Simulation summary

formula	symmetry	case	method	remark	result
Sr2TiRuO6	I4/m	at 10 GPa	GGA-PBEsol	-	lowest zone-center optical phonon frequency (negative if imaginary) 42.20 cm⁻¹
Mg2LaPd2	Fmmm, #69	-	HSE	-	V/N 21.7 Å³ per atom
W5Mo4	C2/m, #12	-	EAM (force field)	-	lowest zone-center optical phonon frequency (negative if imaginary) 91.44 cm⁻¹
ZrTiSi	I4/mmm, #139	-	optB88-vdW	doubtful: it includes the strain energy of another functional's geometry	formation enthalpy -0.74 eV/atom
Mn2N (dimanganese nitride)	P63/mmc, #194	at 4 GPa	TM	-	calculated band gap 0.00 eV
Cd2Hg3Te5	R3m	-	r2SCAN+D3(BJ)-ATM+SOC	-	formation enthalpy -0.34 eV/atom
Pt3Se4Te2	P3m1, #156	+0.8% uniaxial strain along [11-20]	rVV10	-	V/N 23.2 Å³ per atom
Sr3CaN2Br2	Pm, #6	-	PET-OMAD-S (machine-learned potential)	-	transverse elastic wave velocity in the polycrystal 2.650 km/s; Debye temperature from elastic wave velocities 308.4 K
Y3CuZn2	P4/mmm, #123	-	MACE-MPA-0 (machine-learned potential)	-	formation enthalpy -0.32 eV/atom
LiMgGaO3	Imm2, #44	-	SG4	-	V/N 8.9 Å³ per atom
Ti10AlGa	C2/m	-	GGA-PBEsol	-	B0 120 GPa
Ga2Al5P4Sb3	R3m, #160	-	HSE	-	calculated Eg^dir 0.566 eV; hole conductivity effective mass (directional harmonic mean) 0.242 m_e
YIrRh2C	P4/mmm, #123	-	PET-OMat-S (machine-learned potential)	without LO-TO splitting	ω_max(Γ) 512 cm⁻¹
BaTiTa2O8	C2/m	-	HSE	-	V/N 17.0 Å³ per atom
LaSc2Ni	P4/mmm	-	GGA-PBEsol	-	V/N 21.7 Å³ per atom
Sn2GeSi	R3m	-	HSE	-	calculated band gap 0.50 eV
In2ZrF6	C2/m	+2% uniaxial strain along [100], other dimensions held	r²SCAN	-	static dielectric constant κ 22.3
Hg4ZnS5	I-4m2	+1% uniaxial strain along [100]	HSE	-	calculated Eg^dir 0.748 eV; energy relative to the unstrained structure 0.431 meV/atom; axial stress under uniaxial loading (tensile positive) 0.563 GPa
BaCaSiBi	Pmmm, #47	-	r2SCAN+SOC	-	formation enthalpy -0.45 eV/atom
TiCu5Sb	P4/mmm, #123	-	LDA	-	V/N 14.3 Å³ per atom
Ag4AuSn	C2, #5	-1.2% uniaxial strain along [001]	r²SCAN	-	near-Fermi-level density of states (DOS, window half-width ≈ 0.2 eV) 0.264 states/eV per atom; energy relative to the unstrained structure 0.747 meV/atom; axial stress under uniaxial loading (tensile positive) -0.803 GPa
Cd2LaZn3	P6/mmm, #191	-	LDA	-	near-Fermi-level density of states (DOS, window half-width ≈ 0.2 eV) 0.404 states/eV per atom
In2GaAlSe4	C2, #5	-	PET-MAD-S 1.6 (machine-learned potential)	-	lowest zone-center optical phonon frequency (negative if imaginary) 20.32 cm⁻¹
Ru4Zn3NiP4	P-43m, #215	-	SevenNet-0 (machine-learned potential)	-	V/N 14.0 Å³ per atom